r²SCAN predicts that VOF [Pnma] has a maximum local spin moment of 1.701 μB.
TM predicts that Cu1 In2 Ni1 Pd1 [P3m1] (remark: doubtful: it includes the strain energy of another functional's geometry) has a ΔH_f of -0.20 eV atom⁻¹.